compound  space group  system  theory  remark  result
fluorinated m-HfO<sub>2</sub>(-111) at a coverage of 18.3 F atoms nm⁻²  -  C atom (bonded to O and Co; C-O 1.17 Å, C-Co 1.72 Å) of intact adsorbed dicobalt hexacarbonyl tert-butylacetylene, coverage 0.76 per nm²  r²SCAN on r²SCAN+rVV10 geometries  the surface is metastable, as it has a lower form; a bond of the surface opens  ground-state partial charge on C from Bader analysis 0.94 e
clean C54-TiSi<sub>2</sub>(001)  -  C atom (in C6MoO5; bonded to O and Mo; C-O 1.18 Å, C-Mo 2.02 Å) of reacted Mo(CO)6 (split into C6MoO5 (on Si and Ti) and O (on Si and Ti)), coverage 0.64 per nm²  r²SCAN on r²SCAN+rVV10 geometries  the thin slab distorts; the surface is metastable, as it has a lower form; other products may be lower  ground-state partial charge on C from Bader analysis 0.81 e; Bader charge on core-ionised C, counting the hole's positive charge 0.14 e; Bader electrons gained by the adsorbate upon core-hole creation (overestimates the charge transfer) 0.94
bare Cu<sub>2</sub>O(111) surface  -  C atom (in C5HF6O2; bonded to H and 2 C) of reacted hexafluoroacetylacetone (enol) (split into C5HF6O2 (on Cu) and H (on O)), coverage 0.81 per nm²  r²SCAN on r²SCAN+rVV10 geometries  another termination may be more stable; the surface is metastable, as it has a lower form; includes a rearrangement of the slab; other products may be lower  ground-state partial charge on C from Bader analysis 0.06 e
a-Al<sub>2</sub>O<sub>3</sub> (7.2 OH/nm²)  -  C atom (bonded to 3 H and C; one of 4 alike) of intact adsorbed Hf(OEt)4, coverage 0.45 per nm²  r²SCAN on r²SCAN+rVV10 geometries  one small patch, and a learned potential made the glass; the surface is metastable, as it has a lower form; a bond of the surface opens  ground-state partial charge on C from Bader analysis -0.03 e; Bader charge on core-ionised C, counting the hole's positive charge -1.12 e; Bader electrons gained by the adsorbate upon core-hole creation (overestimates the charge transfer) 0.07; difference between the highest and lowest initial-state C 1s shifts of like atoms 0.11 eV
Pd(111) (clean surface)  -  C atom (bonded to 3 F and C; one of 2 alike) of intact adsorbed hexafluoroacetylacetone (enol), coverage 0.95 per nm²  r²SCAN on r²SCAN+rVV10 geometries  -  ground-state partial charge on C from Bader analysis 1.85 e; Bader charge on core-ionised C, counting the hole's positive charge 0.85 e; Bader electrons gained by the adsorbate upon core-hole creation (overestimates the charge transfer) 0.66; difference between the highest and lowest initial-state C 1s shifts of like atoms 0.32 eV
bare InAs(110) surface  -  C atom (in C2H6In; bonded to 3 H and In; one of 2 alike) of the adsorbed product of the step InMe3 → InMe2* + Me*, coverage 0.64 per nm²  r²SCAN on r²SCAN+rVV10 geometries  the product may have lower forms  ground-state partial charge on C from Bader analysis -0.40 e; Bader charge on core-ionised C, counting the hole's positive charge -1.24 e; Bader electrons gained by the adsorbate upon core-hole creation (overestimates the charge transfer) 0.29; difference between the highest and lowest initial-state C 1s shifts of like atoms 0.07 eV
W(110) (clean surface)  -  C atom (in CO; bonded to O, and to 4 W of the surface) of the adsorbed product of the step W(CO)5* → W(CO)4* + CO* (earlier: W(CO)6 dissociates at its bond to CO), coverage 0.88 per nm²  r²SCAN on r²SCAN+rVV10 geometries  the product may have lower forms  ground-state partial charge on C from Bader analysis 0.09 e; Bader charge on core-ionised C, counting the hole's positive charge -0.53 e; Bader electrons gained by the adsorbate upon core-hole creation (overestimates the charge transfer) 1.10
Rh(111) (clean surface)  -  C atom (in C2H6N; bonded to 3 H and N; one of 2 alike) of the adsorbed product of the step SiMe3(NMe2) → SiMe3* + NMe2*, coverage 1.01 per nm²  r²SCAN on r²SCAN+rVV10 geometries  the product may have lower forms  ground-state partial charge on C from Bader analysis 0.35 e; Bader charge on core-ionised C, counting the hole's positive charge -0.74 e; Bader electrons gained by the adsorbate upon core-hole creation (overestimates the charge transfer) 0.60
Ta(110) (clean surface)  -  C atom (in C14H17Ru; bonded to 3 C and Ru; one of 2 alike) of reacted Ru(EtCp)2 (split into C14H17Ru (on Ta) and H (on Ta)), coverage 0.81 per nm²  r²SCAN on r²SCAN+rVV10 geometries  other products may be lower  ground-state partial charge on C from Bader analysis -0.06 e; Bader charge on core-ionised C, counting the hole's positive charge -1.19 e; Bader electrons gained by the adsorbate upon core-hole creation (overestimates the charge transfer) 0.75; difference between the highest and lowest initial-state C 1s shifts of like atoms 0.16 eV
bare Mo(110)  -  C atom (bonded to H and 2 C, and to 3 Mo of the surface) of intact adsorbed Ru(EtCp)2, coverage 0.89 per nm²  r²SCAN on r²SCAN+rVV10 geometries  partly dissociated, with a bond stretched by over 18%  ground-state partial charge on C from Bader analysis -0.41 e; Bader charge on core-ionised C, counting the hole's positive charge -1.17 e; Bader electrons gained by the adsorbate upon core-hole creation (overestimates the charge transfer) 0.83
MoN  Pnma  interstitial C atom, another low site, C takes a site of N and pushes that atom out, C next to 6 Mo, host N displaced off the lattice sites, 0.07 Å from the nearest ideal N site  r2SCAN  -  net Bader charge of carbon -1.36 e; V<sub>Bader</sub>(C) 9.1 Å^3
(101) surface of α-cristobalite SiO<sub>2</sub> with a single-silanol density of 4.9 nm⁻²  -  C atom (in a molecule with no bond to the surface; bonded to 3 H and N; one of 6 alike) of intact adsorbed B(NMe2)3, coverage 0.61 per nm²  r²SCAN on r²SCAN+rVV10 geometries  -  ground-state partial charge on C from Bader analysis 0.43 e; Bader charge on core-ionised C, counting the hole's positive charge -0.74 e; Bader electrons gained by the adsorbate upon core-hole creation (overestimates the charge transfer) 0.05; difference between the highest and lowest initial-state C 1s shifts of like atoms 0.27 eV
hydroxylated anatase TiO<sub>2</sub>(001) slab with 4.7 terminally bound OH per nm² of surface  -  C atom (in C11H19O2Ti; bonded to 3 C and Ti; one of 5 alike) of the adsorbed product of the step O-Ti(C5Me5)(OMe)2* + H2O → O-Ti(C5Me5)(OH)(OMe)* + MeOH (earlier: Ti(C5Me5)(OMe)3 binds at O-H and loses OMe as MeOH), coverage 0.78 per nm²  r²SCAN on r²SCAN+rVV10 geometries  the real surface's full reconstruction is left out; the product may have lower forms  ground-state partial charge on C from Bader analysis -0.11 e; Bader charge on core-ionised C, counting the hole's positive charge -1.26 e; Bader electrons gained by the adsorbate upon core-hole creation (overestimates the charge transfer) 0.19; difference between the highest and lowest initial-state C 1s shifts of like atoms 0.15 eV
F-covered Si(100)-p(2×1) with all dimers doubly occupied (one F per dimer Si)  -  C atom (in C6H18N3Ti; bonded to 3 H and N; one of 6 alike) of reacted Ti(NMe2)4 (split into C6H18FN3Ti (with F from the slab, with no bond to the surface) and C2H6N (on Si)), coverage 0.85 per nm²  r²SCAN on r²SCAN+rVV10 geometries  other products may be lower  ground-state partial charge on C from Bader analysis 0.54 e; Bader charge on core-ionised C, counting the hole's positive charge -0.70 e; Bader electrons gained by the adsorbate upon core-hole creation (overestimates the charge transfer) 0.11; difference between the highest and lowest initial-state C 1s shifts of like atoms 0.23 eV
hydroxylated β-Ga2O3(010), with 5.8 terminal OH and 5.8 bridging OH per nm²  -  C atom (in C9H21O3Ti; bonded to 3 H and C; one of 6 alike) of the adsorbed product of the step O-H* + Ti(OiPr)4 → O-Ti(OiPr)3* + iPrOH, coverage 0.73 per nm²  r²SCAN on r²SCAN+rVV10 geometries  the product may have lower forms  ground-state partial charge on C from Bader analysis -0.02 e; Bader charge on core-ionised C, counting the hole's positive charge -1.10 e; Bader electrons gained by the adsorbate upon core-hole creation (overestimates the charge transfer) 0.13; difference between the highest and lowest initial-state C 1s shifts of like atoms 0.62 eV
Al(111) (clean surface)  -  C atom (in C12H10Co2O6; bonded to H, C and 2 Co) of reacted dicobalt hexacarbonyl tert-butylacetylene (rearranged), coverage 0.91 per nm²  r²SCAN on r²SCAN+rVV10 geometries  other products may be lower  ground-state partial charge on C from Bader analysis -0.35 e
Ir(111) (clean surface)  -  C atom (bonded to 3 H and C; one of 9 alike) of intact adsorbed Ta(NtBu)(NEt2)3, coverage 0.63 per nm²  r²SCAN on r²SCAN+rVV10 geometries  -  ground-state partial charge on C from Bader analysis 0.00 e; difference between the highest and lowest initial-state C 1s shifts of like atoms 0.60 eV
Cu(111) (clean surface)  -  C atom (in C8H13Pt; bonded to 3 H and C) of the adsorbed product of the step Pt(MeCp)Me3 → Pt(MeCp)Me2* + Me*, coverage 1.14 per nm²  r²SCAN on r²SCAN+rVV10 geometries  the product may have lower forms  ground-state partial charge on C from Bader analysis 0.03 e
4H-SiC  P63mc  interstitial Pt, 4H polytype, charge 0, atom: C with 4 Si at 1.78 to 2.12 Å and 1 Pt at 2.02 Å, 2.0 Å from the defect  r2SCAN  -  ground-state q<sub>Bader</sub>(C) -2.31 e; shift in the QTAIM atomic charge of C from its value in the defect-free crystal 0.42 e
clean (0001) surface of hexagonal La<sub>2</sub>O<sub>3</sub>  -  C atom (in C2H5S; bonded to 2 H, C and S) of reacted EtSH (split into C2H5S (on La) and H (on O)), coverage 0.83 per nm²  r²SCAN on r²SCAN+rVV10 geometries  other products may be lower  ground-state partial charge on C from Bader analysis -0.02 e
bare Ge(100) p(2×2) surface with tilted dimers  -  C atom (in CH3; bonded to 3 H, and to Ge of the surface) of the adsorbed product of the step AlMe2(OiPr) → AlMe(OiPr)* + Me*, coverage 0.78 per nm²  r²SCAN on r²SCAN+rVV10 geometries  the product may have lower forms  ground-state partial charge on C from Bader analysis -0.45 e; Bader charge on core-ionised C, counting the hole's positive charge -1.21 e; Bader electrons gained by the adsorbate upon core-hole creation (overestimates the charge transfer) 0.42
Co(0001) (clean surface)  -  C atom (in CH3Zn; bonded to 3 H and Zn) of reacted ZnMe2 (split into CH3Zn (on Co) and CH3 (on Co)), coverage 1.19 per nm²  r²SCAN on r²SCAN+rVV10 geometries  other products may be lower; the hole is probably overscreened in this small cell; a charge-transfer final state, so the main line may lie higher  Bader charge on core-ionised C, counting the hole's positive charge -1.16 e; Bader electrons gained by the adsorbate upon core-hole creation (overestimates the charge transfer) 0.69